DFT results

With PBEsol on HSE06 geometries, we obtain for substitutional tellurium on the oxygen site (TeO) in monoclinic zirconia (space group P2_1/c) (charge +1, spin 1/2, on the O site with 3 Zr at a mean 2.09 Å, about C1 symmetry, nucleus: Zr with 6 O at 2.04 to 2.31 Å and 1 Te at 2.71 Å, 2.71 Å from the atom with the most spin) (remark: this charge is never the stable one; the sign means little, as η is near 1) a ⁹¹Zr quadrupole coupling constant CQ of 25.8 MHz.

With HSE06, we obtain for Sr on Hf's site next to Y on Hf's site in HfZrO4 (space group Pc) (polar orthorhombic phase, Hf and Zr in alternate (001) planes, charge 0, spin 1/2, about C1 symmetry, nucleus: Zr with 7 O at 2.06 to 2.23 Å, 2.13 Å from the atom with the most spin) (remark: a lower, rearranged state exists) a ⁹¹Zr quadrupole coupling constant CQ of 29.6 MHz, a ηQ of 0.36, a net spin within the atom's Voronoi cell of -0.022 electrons, an atomic s spin population ρs (PAW sphere) of -0.002 electrons, a p-projected spin magnetization within the atom's PAW sphere of -0.001 electrons and a d-projected spin magnetization within the atom's PAW sphere of -0.017 electrons.